When YbNiGa [Pnma, orthorhombic] is calculated with HSE06, the DOS within ~0.4 eV of E_F is 0.547 states/eV per atom.
When a neutral Cu vacancy (V_Cu) in BaCu [R-3m, rhombohedral] (28-atom cell) is calculated with HSE06 (remark: doubtful: the average over energy may be far from the value at the Fermi level itself, and can even change the other way), the DOS within ~0.4 eV of E_F is 0.653 states/eV per atom.
We ran PBEsol on a neutral Ni vacancy (V_Ni) in Co2NiAl [P4/mmm, tetragonal] (32-atom cell) and found that its DOS within ~0.4 eV of E_F is 1.183 states/eV per atom, its spin polarization near E_F is -62.34 %, its net μ_spin per cell is 22.26 μB and its highest spin magnetic moment among all atomic sites is 1.352 μB.
We ran LDA on Ge substituting for Co in CoSn2 [I4/mcm] (1 in 8) and found that its DOS within ~0.4 eV of E_F is 0.580 states/eV per atom.
We ran LDA on Ti2ZnSb3 [P-4m2] and found that its DOS within ~0.4 eV of E_F is 0.664 states/eV per atom.
We ran AM05 on Mn substituting for Ni (site 3 of 4) in Ni4In3Bi3 [Pm] (25% Mn) and found that its DOS within ~0.4 eV of E_F is 0.638 states/eV per atom, its spin polarization near E_F is -15.24 %, its net μ_spin per cell is 3.553 μB and its highest spin magnetic moment among all atomic sites is 3.197 μB.
We ran r²SCAN+SOC on Mg2InBi [Pmmn, orthorhombic] (remark: doubtful) and found that its DOS within ~0.4 eV of E_F is 0.427 states/eV per atom.
When a Mn atom occupying a Ta lattice site (Mn_Ta) in TiTaW [P3m1, trigonal] (1 in 9) is calculated with r²SCAN, the DOS within ~0.4 eV of E_F is 1.040 states/eV per atom.
We ran PBEsol on VCoSi [Pnma, orthorhombic] and found that its DOS within ~0.4 eV of E_F is 0.750 states/eV per atom.
When a Sr atom occupying a Hf lattice site (Sr_Hf) (13-fold site) in Hf5Te4 [I4/m, tetragonal] (1 in 15) is calculated with HSE06, the DOS within ~0.4 eV of E_F is 0.454 states/eV per atom.
When a neutral Zn vacancy (V_Zn) (site 1 of 2) in ZrPt5Zn4 [P4/mmm, tetragonal] (40-atom cell) is calculated with PBEsol, the DOS within ~0.4 eV of E_F is 0.371 states/eV per atom.
We ran vdW-DF3-opt1 on ZnAg4 [Immm, orthorhombic] and found that its DOS within ~0.4 eV of E_F is 0.277 states/eV per atom.